- Y2Mn2B2C (C2/m): r2SCAN unscreened plasma energy of the conduction electrons 2.82 eV, smallest principal Drude plasma energy ħω_p 2.10 eV, lowest plasmon energy 15.93 eV, solar energy absorption of an opaque layer 52 %, daylight transmittance of a 10 nm film 28 %, spectral width of the hyperbolic regime 0.00 eV
- Ca7HfN6 (Ibam): r2SCAN c-axis hole effective mass 1.7 mₑ, hole effective mass along the a axis 2.5 mₑ, m_h* along b 2.6 mₑ
- YCu9Ga2 (I41/amd): r2SCAN ω_p 4.33 eV, rms electron group velocity at E_F 4.57 ×10⁵ m/s, figure of merit ρ_0λ 13.2 ×10⁻¹⁶ Ω m², lowest plasma frequency ω_p 4.29 eV, ω_p,max 4.35 eV, figure of merit ρλ along the optimal transport axis 12.9 ×10⁻¹⁶ Ω m²
- Bi(NO3)(SeO3) (C2/c): r2SCAN+rVV10 modulus of the nitrogen nuclear quadrupole coupling e²Qq/h 0.316 MHz, highest NQR transition frequency for N 0.261 MHz, Se-site V_zz -36.7 ×10²¹ V/m², (V_xx − V_yy)/V_zz at the Se site 0.04
- TiFe4Ga (F-43m): r2SCAN (remark: metallic, and in good metals electrons carry most of the heat) PBEsol Wiedemann-Franz electronic thermal conductivity κ_el at 300 K 35 W m-1 K-1, ratio of bulk modulus to shear modulus 1.77, longitudinal speed of sound 5.95 km s⁻¹, sound velocity v_T (shear mode) 3.38 km s⁻¹, mean sound velocity v_m 3.76 km s⁻¹, Debye temperature 479 K, lower limit of lattice thermal conductivity 1.3 W m-1 K-1
- Mg2Ni12P7 (P-3): r2SCAN ρλ product along the least favorable axis 15.9 ×10⁻¹⁶ Ω m²
- Hf5Fe3 (P4/mmm): r2SCAN interband ε_2 at 3 eV 18, interband ε_2 at 5 eV 9.9
- Au8Ga2Ge (C2/m): r2SCAN CIELAB lightness L* 89, a* -1, b* 4, CIE 1976 a,b chroma 4
- Co(PO4)(OH) (P-1): r2SCAN+U NN H–O separation 0.99 Å, NN P–O separation 1.52 Å, NN Co–O separation 1.83 Å
- GdAsTe (Pnma): r2SCAN+rVV10 effective mass of electrons 0.25 mₑ
- GdCl4 (C2/m): r2SCAN+rVV10 magnetic moment per atom 0.00 Bohr magnetons per atom
- Ca5TaN4F2 (Amm2): r2SCAN ratio of bulk modulus to shear modulus 2.06, longitudinal speed of sound 5.38 km s⁻¹, sound velocity v_T (shear mode) 2.92 km s⁻¹, mean sound velocity v_m 3.26 km s⁻¹, Debye temperature 384 K, lower limit of lattice thermal conductivity 0.98 W m-1 K-1